DFT results

cluster of 2 Ti atoms on the 2×1-reconstructed Si(100) surface with one H adsorbed on each dimer atom, lowest form found, including any reaction with the surface; rev-vdW-DF2 (remark: the same calculation in r2SCAN+rVV10 missed its lab check; it reacts with the surface, and a lower structure may well be missing); formation energy per metal atom (reference: bulk metal): 1.31 eV; binding energy per atom relative to free atoms (positive = bound): 4.07 eV